DFT results

According to r2SCAN, the (1 0 0) tetragonal TiAu4 surface [I4/m] (film 12.9 angstroms in thickness) has a DOS near E_F (about ±0.2 eV) of 0.511 states/eV per atom. According to PBEsol, the (0 0 1) tetragonal CeScSi surface [I4/mmm] (film 7.8 angstroms in thickness) (remark: doubtful) has a DOS near E_F (about ±0.2 eV) of 3.479 states/eV per atom and a maximum local spin moment of 0.980 μB. According to HSE06, the (1 0 0) tetragonal Sc2Mn2CSi2 surface [I4/mmm] (film 3.8 angstroms in thickness) has a DOS near E_F (about ±0.2 eV) of 0.208 states/eV per atom, a spin polarization P close to the Fermi level of 99.92 % and a maximum local spin moment of 4.083 μB. At the r2SCAN level, the (11-20) trigonal PdAuNiSn2 surface [P3m1] (film 6.6 angstroms in thickness) (remark: doubtful) shows a DOS near E_F (about ±0.2 eV) of 0.434 states/eV per atom. At the HSE06 level, orthorhombic MnFeGe [Pmmn] shows a DOS near E_F (about ±0.2 eV) of 0.387 states/eV per atom, a spin polarization P close to the Fermi level of -12.28 % and a maximum local spin moment of 3.812 μB. According to LDA, orthorhombic Cr5Co [Cmmm] has a DOS near E_F (about ±0.2 eV) of 1.723 states/eV per atom and a maximum local spin moment of 0.000 μB. At the r2SCAN level, the (0 1 0) monoclinic Y6As5Bi surface [C2/m] (film 12.4 angstroms in thickness) shows a DOS near E_F (about ±0.2 eV) of 0.091 states/eV per atom. At the HSE06 level, trigonal Ti2AgCu3 [P3m1] shows a DOS near E_F (about ±0.2 eV) of 0.644 states/eV per atom.